{"formula": "F on N's site with added H near the interface of Al2O3 on GaN(0001)", "case": "depth 6.2 Å in the GaN, Ga-polar (0001) face against Al2O3, interface 1", "xc": "r2SCAN", "remark": "one site in one model; not checked against measurements", "H binding energy (positive if bound) relative to interstitial H 5.1 Å into GaN, Fermi level at the GaN VBM [eV]": -0.60, "dissociation energy to interstitial H 5.1 Å inside the GaN, Fermi level at the middle of the GaN band gap [eV]": 0.30, "binding energy (bound if positive) versus interstitial H at a depth of 5.1 Å in GaN, Fermi energy at the CBM of GaN [eV]": 1.78}